First-principles data

tetragonal BaLi2Se2 in I4/mmm, No. 139
functional: WC
atomic volume: 22.7 Å³/atom